Relaxed structures from a DFT study of interstitial B at the C core of the 90° Shockley partial in SiC (F-43m)

They can include metastable forms and reference structures, such as a clean host or a free molecule. Learned potentials proposed many of the starting structures, and made any amorphous part.

The defect in the perfect supercell (BC288Si288, charge -1), relaxed in r2SCAN:
577
Lattice="16.0065 -15.0911 0 16.0065 15.0911 0 0 0 12.3218" pbc="T T T"
Si 16.01 -15.082 -0.001
C 16.009 -13.198 0
Si 17.787 -12.572 0
C 12.451 -10.685 -0.001
C 17.789 -10.687 0
Si 14.23 -10.059 0
Si 19.569 -10.057 0
C 8.891 -8.174 -0.001
C 14.23 -8.175 0
C 19.567 -8.17 0.002
Si 10.671 -7.549 0
Si 16.009 -7.545 -0.001
C 10.671 -5.666 0
C 16.008 -5.659 -0.001
Si 7.111 -5.039 0
Si 12.451 -5.039 0
C 7.11 -3.157 0
C 12.451 -3.156 0
Si 3.547 -2.528 0
Si 8.891 -2.536 0
Si 14.227 -2.52 -0.001
C 3.541 -0.65 0
C 8.892 -0.656 0.001
C 14.227 -0.634 -0.001
Si 5.315 -0.039 0.001
Si 10.674 -0.037 0.002
C 5.297 1.827 0.002
C 10.676 1.839 0.002
Si 7.063 2.408 0.006
Si 12.445 2.5 -0.001
C 7.028 4.246 0.017
C 12.446 4.389 0
Si 8.886 4.511 0.003
Si 14.22 5.029 -0.001
C 8.923 7.561 0.037
Si 10.747 7.689 0.013
C 21.337 9.428 -0.001
Si 15.119 -12.571 1.54
C 15.12 -10.687 1.54
C 20.453 -10.692 1.542
Si 11.561 -10.059 1.54
Si 16.9 -10.058 1.54
C 11.561 -8.175 1.54
C 16.898 -8.172 1.54
C 22.256 -8.169 1.524
Si 13.341 -7.548 1.54
Si 18.678 -7.543 1.539
C 8.001 -5.665 1.54
C 13.34 -5.664 1.54
C 18.675 -5.655 1.539
Si 9.782 -5.041 1.541
Si 15.119 -5.033 1.539
Si 20.454 -5.019 1.539
Si 25.789 -4.985 1.542
C 4.441 -3.153 1.54
C 9.782 -3.159 1.542
C 15.117 -3.147 1.539
C 20.45 -3.132 1.538
C 25.787 -3.105 1.54
Si 6.221 -2.531 1.542
Si 11.563 -2.533 1.542
Si 16.896 -2.514 1.538
Si 22.226 -2.491 1.54
Si 27.57 -2.492 1.538
C 6.218 -0.651 1.542
C 11.564 -0.653 1.545
C 0.887 -0.628 1.54
C 16.893 -0.627 1.538
C 22.225 -0.608 1.538
C 27.567 -0.609 1.539
Si 2.664 -0.004 1.541
Si 8.003 -0.038 1.546
Si 13.338 -0.01 1.541
Si 18.671 0.004 1.537
Si 24.006 0.016 1.538
Si 29.347 0.011 1.539
C 8.001 1.839 1.548
C 2.664 1.884 1.542
C 13.336 1.878 1.541
C 18.67 1.891 1.538
C 24.006 1.9 1.538
C 29.346 1.895 1.54
Si 4.443 2.506 1.541
Si 15.113 2.513 1.539
Si 20.448 2.523 1.538
Si 25.786 2.523 1.539
C 15.112 4.4 1.539
C 20.447 4.408 1.538
C 25.787 4.407 1.539
Si 6.233 5.009 1.543
Si 11.553 5.014 1.531
Si 16.889 5.031 1.538
Si 22.227 5.034 1.538
C 11.547 6.917 1.531
C 16.889 6.918 1.538
C 22.227 6.918 1.539
Si 13.337 7.547 1.538
Si 18.668 7.545 1.538
Si 24.007 7.543 1.54
C 13.34 9.441 1.537
C 18.669 9.43 1.539
Si 15.117 10.064 1.54
Si 20.448 10.055 1.54
C 15.117 11.953 1.539
Si 16.894 12.577 1.54
Si 23.988 -7.405 1.61
C 23.978 -5.544 1.582
Si 9.804 2.416 1.577
C 9.813 4.28 1.594
Si 16.005 -15.088 3.08
C 16.006 -13.203 3.081
Si 17.784 -12.575 3.082
C 12.45 -10.686 3.08
C 17.786 -10.689 3.081
Si 14.23 -10.06 3.08
Si 19.565 -10.06 3.079
C 8.891 -8.174 3.08
C 14.23 -8.176 3.08
C 19.568 -8.172 3.077
Si 10.671 -7.549 3.08
Si 16.008 -7.545 3.079
Si 21.345 -7.541 3.076
C 10.671 -5.666 3.081
C 16.007 -5.66 3.079
C 21.338 -5.648 3.081
Si 7.111 -5.037 3.081
Si 12.451 -5.039 3.081
Si 17.784 -5.028 3.079
Si 23.099 -4.969 3.103
C 7.112 -3.155 3.083
C 12.452 -3.157 3.082
C 17.783 -3.141 3.079
C 23.107 -3.096 3.093
C 28.453 -3.134 3.077
Si 3.554 -2.518 3.08
Si 8.892 -2.533 3.085
Si 14.228 -2.52 3.08
Si 19.559 -2.507 3.078
Si 24.892 -2.49 3.082
C 8.894 -0.653 3.088
C 3.555 -0.632 3.081
C 14.228 -0.634 3.081
C 19.559 -0.62 3.078
C 24.895 -0.608 3.08
C 30.233 -0.623 3.079
Si 5.334 -0.008 3.081
Si 10.678 -0.037 3.094
Si 16.004 0 3.079
Si 21.335 0.015 3.079
Si 26.675 0.013 3.079
C 10.686 1.832 3.109
C 5.335 1.879 3.081
C 16.003 1.886 3.079
C 21.336 1.899 3.078
C 26.676 1.897 3.08
Si 7.114 2.5 3.081
Si 12.448 2.505 3.085
Si 17.779 2.519 3.078
Si 23.116 2.525 3.078
Si 28.456 2.521 3.08
C 7.116 4.389 3.082
C 12.444 4.397 3.078
C 17.78 4.405 3.078
C 23.117 4.409 3.079
Si 8.887 5.016 3.072
Si 14.22 5.03 3.078
Si 19.557 5.035 3.078
Si 24.896 5.033 3.079
C 8.892 6.917 3.061
C 14.222 6.919 3.078
C 19.558 6.919 3.078
Si 16 7.548 3.078
Si 21.337 7.546 3.079
Si 10.664 7.556 3.071
C 10.666 9.445 3.074
C 16.004 9.434 3.079
C 21.338 9.429 3.08
Si 12.445 10.07 3.077
Si 17.781 10.062 3.079
C 17.783 11.947 3.08
Si 14.226 12.581 3.078
Si 15.118 -12.574 4.621
C 15.118 -10.689 4.621
C 20.455 -10.69 4.621
Si 11.56 -10.06 4.62
Si 16.898 -10.06 4.621
C 11.56 -8.177 4.62
C 16.898 -8.174 4.619
C 22.231 -8.173 4.616
Si 13.341 -7.55 4.62
Si 18.679 -7.543 4.619
Si 24.007 -7.544 4.616
C 8.002 -5.664 4.621
C 13.341 -5.667 4.62
C 18.671 -5.656 4.619
C 24.003 -5.648 4.618
Si 9.783 -5.039 4.622
Si 15.118 -5.033 4.619
Si 20.447 -5.025 4.62
Si 25.784 -5.021 4.617
C 9.784 -3.157 4.624
C 4.444 -3.146 4.621
C 15.117 -3.147 4.619
C 20.447 -3.134 4.619
C 25.783 -3.132 4.617
Si 6.224 -2.52 4.621
Si 11.566 -2.533 4.625
Si 16.895 -2.515 4.619
Si 22.221 -2.487 4.625
Si 27.562 -2.509 4.618
C 11.568 -0.653 4.63
C 0.888 -0.627 4.62
C 6.225 -0.635 4.622
C 16.894 -0.627 4.618
C 22.222 -0.605 4.622
C 27.564 -0.621 4.619
Si 2.667 0 4.621
Si 8.005 -0.011 4.623
Si 13.341 -0.008 4.622
Si 18.671 0.006 4.618
Si 24.003 0.014 4.62
Si 29.343 0.004 4.619
C 2.668 1.886 4.621
C 8.005 1.877 4.623
C 13.34 1.88 4.623
C 18.67 1.893 4.617
C 24.005 1.899 4.619
C 29.345 1.89 4.62
Si 4.448 2.513 4.622
Si 9.786 2.503 4.625
Si 15.115 2.514 4.62
Si 20.447 2.525 4.617
Si 25.786 2.522 4.62
C 9.781 4.396 4.618
C 15.112 4.402 4.619
C 20.447 4.409 4.618
C 25.787 4.406 4.62
Si 6.23 5.029 4.622
Si 11.556 5.029 4.618
Si 16.89 5.032 4.618
Si 22.227 5.035 4.619
C 11.554 6.92 4.614
C 16.891 6.919 4.618
C 22.227 6.919 4.619
Si 13.332 7.548 4.618
Si 18.669 7.547 4.619
Si 24.007 7.544 4.62
C 13.334 9.436 4.617
C 18.671 9.433 4.619
Si 15.113 10.063 4.619
Si 20.45 10.06 4.62
C 15.114 11.95 4.619
Si 16.893 12.577 4.62
C 8.891 6.918 6.15
Si 16.005 -15.089 6.16
C 16.007 -13.203 6.161
Si 17.786 -12.575 6.161
C 12.449 -10.688 6.16
C 17.788 -10.689 6.161
Si 14.229 -10.061 6.161
Si 19.567 -10.059 6.163
C 8.891 -8.174 6.16
C 14.229 -8.177 6.16
C 19.565 -8.173 6.159
Si 10.671 -7.55 6.16
Si 16.007 -7.546 6.16
Si 21.341 -7.54 6.158
C 10.672 -5.667 6.161
C 16.005 -5.66 6.16
C 21.338 -5.653 6.156
Si 7.113 -5.033 6.161
Si 12.452 -5.042 6.16
Si 17.781 -5.028 6.159
Si 23.113 -5.017 6.157
C 12.455 -3.161 6.161
C 7.114 -3.149 6.161
C 17.781 -3.141 6.159
C 23.113 -3.127 6.155
C 28.452 -3.138 6.158
Si 3.555 -2.515 6.161
Si 8.894 -2.524 6.161
Si 14.229 -2.521 6.16
Si 19.556 -2.506 6.158
Si 24.892 -2.503 6.157
C 3.557 -0.629 6.161
C 8.895 -0.638 6.163
C 14.23 -0.635 6.16
C 19.558 -0.619 6.157
C 24.894 -0.617 6.157
C 30.233 -0.625 6.159
Si 5.336 -0.002 6.162
Si 10.674 -0.012 6.162
Si 16.005 0 6.159
Si 21.332 0.02 6.157
Si 26.673 0.007 6.159
C 5.337 1.884 6.163
C 10.673 1.877 6.162
C 16.006 1.887 6.159
C 21.335 1.903 6.158
C 26.675 1.893 6.159
Si 7.116 2.513 6.165
Si 12.448 2.514 6.16
Si 17.781 2.519 6.158
Si 23.114 2.526 6.158
Si 28.454 2.518 6.16
C 7.116 4.4 6.164
C 12.445 4.401 6.16
C 17.78 4.406 6.158
C 23.116 4.409 6.159
Si 8.893 5.029 6.161
Si 14.221 5.032 6.159
Si 19.557 5.036 6.158
Si 24.896 5.033 6.159
C 14.223 6.92 6.158
C 19.559 6.921 6.159
Si 16 7.548 6.158
Si 21.337 7.547 6.159
Si 10.666 7.551 6.16
C 10.666 9.439 6.157
C 16.003 9.435 6.159
C 21.34 9.432 6.16
Si 12.444 10.066 6.158
Si 17.781 10.063 6.159
C 17.783 11.949 6.16
Si 14.224 12.58 6.159
Si 15.118 -12.574 7.701
C 15.119 -10.689 7.701
C 20.457 -10.689 7.704
Si 11.56 -10.06 7.7
Si 16.899 -10.06 7.702
C 11.561 -8.177 7.7
C 16.895 -8.173 7.699
C 22.233 -8.169 7.701
Si 13.341 -7.55 7.701
Si 18.674 -7.545 7.697
Si 24.013 -7.531 7.684
C 8.002 -5.663 7.7
C 13.341 -5.666 7.701
C 18.671 -5.656 7.697
C 24.001 -5.641 7.692
Si 9.783 -5.039 7.7
Si 15.119 -5.034 7.701
Si 20.449 -5.021 7.693
Si 25.782 -5.021 7.698
C 9.784 -3.156 7.699
C 4.445 -3.145 7.7
C 15.118 -3.148 7.701
C 20.446 -3.132 7.694
C 25.783 -3.131 7.697
Si 6.224 -2.52 7.701
Si 11.566 -2.534 7.696
Si 16.895 -2.514 7.7
Si 22.221 -2.49 7.689
Si 27.563 -2.507 7.698
C 11.569 -0.655 7.692
C 0.888 -0.627 7.7
C 6.225 -0.633 7.702
C 16.893 -0.627 7.699
C 22.222 -0.606 7.692
C 27.564 -0.621 7.698
Si 2.668 0 7.701
Si 8.006 -0.008 7.702
Si 13.341 -0.008 7.698
Si 18.671 0.005 7.698
Si 24.004 0.014 7.696
Si 29.343 0.004 7.699
C 2.669 1.887 7.702
C 8.005 1.879 7.704
C 13.341 1.881 7.697
C 18.67 1.892 7.699
C 24.005 1.899 7.697
C 29.345 1.89 7.7
Si 4.45 2.516 7.704
Si 9.785 2.506 7.7
Si 15.116 2.515 7.698
Si 20.447 2.525 7.699
Si 25.785 2.522 7.698
C 9.779 4.401 7.708
C 15.114 4.402 7.699
C 20.447 4.41 7.699
C 25.787 4.406 7.699
Si 6.231 5.031 7.708
Si 11.556 5.032 7.702
Si 16.89 5.032 7.699
Si 22.227 5.035 7.699
C 11.558 6.921 7.701
C 16.89 6.919 7.699
C 22.227 6.919 7.699
Si 13.334 7.548 7.699
Si 18.668 7.548 7.699
Si 24.008 7.544 7.7
C 13.334 9.437 7.699
C 18.671 9.434 7.699
Si 15.113 10.064 7.699
Si 20.45 10.06 7.7
C 15.115 11.951 7.699
Si 16.893 12.578 7.7
Si 16.005 -15.088 9.24
C 16.006 -13.202 9.24
Si 17.785 -12.574 9.242
C 12.45 -10.686 9.24
C 17.787 -10.689 9.242
Si 14.23 -10.06 9.241
Si 19.567 -10.059 9.244
C 8.891 -8.174 9.24
C 14.23 -8.176 9.241
C 19.559 -8.173 9.236
Si 10.671 -7.549 9.24
Si 16.008 -7.545 9.241
Si 21.328 -7.531 9.235
C 10.672 -5.666 9.241
C 16.007 -5.66 9.241
C 21.335 -5.642 9.23
Si 7.111 -5.037 9.24
Si 12.451 -5.039 9.241
Si 17.785 -5.028 9.24
Si 23.097 -4.97 9.206
C 7.112 -3.155 9.24
C 12.452 -3.156 9.24
C 17.783 -3.141 9.24
C 23.107 -3.096 9.221
C 28.454 -3.132 9.239
Si 3.555 -2.517 9.241
Si 8.892 -2.532 9.239
Si 14.228 -2.52 9.24
Si 19.56 -2.507 9.237
Si 24.891 -2.489 9.233
C 8.895 -0.652 9.237
C 3.555 -0.631 9.241
C 14.228 -0.634 9.24
C 19.559 -0.62 9.238
C 24.895 -0.607 9.235
C 30.234 -0.623 9.24
Si 5.335 -0.006 9.243
Si 10.68 -0.04 9.226
Si 16.004 0 9.24
Si 21.335 0.015 9.236
Si 26.675 0.013 9.237
C 10.689 1.828 9.211
C 5.337 1.881 9.245
C 16.003 1.887 9.239
C 21.337 1.899 9.238
C 26.676 1.897 9.238
Si 7.116 2.506 9.246
Si 12.449 2.505 9.237
Si 17.78 2.519 9.239
Si 23.116 2.525 9.238
Si 28.456 2.521 9.24
C 12.447 4.399 9.24
C 17.78 4.405 9.239
C 23.117 4.409 9.239
Si 14.221 5.031 9.238
Si 19.557 5.035 9.239
Si 24.897 5.033 9.239
C 8.901 6.941 9.224
C 14.22 6.919 9.241
C 19.558 6.919 9.239
Si 15.999 7.548 9.24
Si 21.337 7.546 9.239
Si 10.665 7.566 9.235
C 16.005 9.435 9.238
C 21.338 9.43 9.24
C 10.668 9.451 9.24
Si 12.446 10.072 9.241
Si 17.782 10.062 9.239
C 17.783 11.948 9.239
Si 14.226 12.582 9.239
C 7.12 4.398 9.251
Si 8.889 5.029 9.269
Si 23.962 -7.431 10.69
C 23.98 -5.554 10.736
Si 9.81 2.41 10.744
C 9.834 4.253 10.723
Si 15.12 -12.571 10.781
C 15.12 -10.686 10.781
C 20.461 -10.688 10.785
Si 11.561 -10.059 10.78
Si 16.9 -10.059 10.782
C 11.561 -8.175 10.781
C 16.899 -8.172 10.781
C 22.215 -8.151 10.78
Si 13.341 -7.548 10.781
Si 18.681 -7.542 10.781
C 8.001 -5.665 10.781
C 13.341 -5.664 10.781
C 18.675 -5.655 10.779
Si 9.782 -5.04 10.781
Si 15.119 -5.033 10.781
Si 20.454 -5.022 10.777
Si 25.791 -4.984 10.772
C 4.441 -3.152 10.781
C 9.782 -3.158 10.781
C 15.117 -3.146 10.781
C 20.451 -3.132 10.777
C 25.786 -3.105 10.774
Si 6.221 -2.531 10.78
Si 11.563 -2.533 10.78
Si 16.896 -2.515 10.78
Si 22.227 -2.49 10.773
Si 27.569 -2.493 10.778
C 6.218 -0.65 10.781
C 11.563 -0.652 10.778
C 0.887 -0.627 10.78
C 16.893 -0.628 10.78
C 22.225 -0.607 10.776
C 27.567 -0.609 10.778
Si 2.666 -0.003 10.781
Si 8.001 -0.036 10.779
Si 13.338 -0.01 10.78
Si 18.671 0.005 10.779
Si 24.006 0.015 10.777
Si 29.347 0.011 10.78
C 8.001 1.841 10.78
C 2.665 1.885 10.781
C 13.336 1.878 10.78
C 18.67 1.891 10.779
C 24.006 1.9 10.778
C 29.347 1.895 10.78
Si 4.444 2.509 10.784
Si 15.113 2.513 10.78
Si 20.447 2.522 10.779
Si 25.787 2.523 10.779
C 15.111 4.401 10.78
C 20.447 4.407 10.779
C 25.787 4.407 10.78
Si 6.25 5.028 10.794
Si 11.557 5.009 10.788
Si 16.889 5.031 10.779
Si 22.227 5.034 10.78
C 11.536 6.922 10.793
C 16.89 6.917 10.779
C 22.227 6.918 10.78
Si 13.332 7.549 10.78
Si 18.668 7.545 10.78
Si 24.007 7.543 10.78
C 13.341 9.441 10.779
C 18.669 9.431 10.78
Si 15.118 10.064 10.777
Si 20.448 10.055 10.78
C 15.117 11.953 10.779
Si 16.894 12.577 10.78
B 8.68 6.25 11.995
Si 21.34 -7.525 12.316
C 21.342 -5.641 12.32
Si 17.786 -5.027 12.32
Si 23.108 -4.981 12.319
C 17.785 -3.141 12.32
C 23.114 -3.104 12.317
C 28.475 -3.098 12.319
Si 19.561 -2.507 12.319
Si 24.895 -2.486 12.317
C 19.56 -0.621 12.319
C 24.896 -0.605 12.319
C 30.241 -0.611 12.32
Si 16.003 0 12.32
Si 21.336 0.014 12.318
Si 26.676 0.016 12.32
C 16.002 1.886 12.32
C 21.337 1.898 12.319
C 26.677 1.899 12.32
Si 17.779 2.518 12.319
Si 23.116 2.525 12.319
Si 28.457 2.522 12.32
C 17.779 4.404 12.319
C 23.117 4.408 12.32
Si 19.557 5.034 12.319
Si 24.897 5.033 12.32
C 14.221 6.916 12.319
C 19.558 6.918 12.32
Si 15.999 7.547 12.319
Si 21.336 7.544 12.32
C 16.002 9.432 12.32
C 10.725 9.549 12.316
Si 12.48 10.122 12.317
Si 17.779 10.058 12.32
C 17.778 11.941 12.321
Si 14.238 12.599 12.32
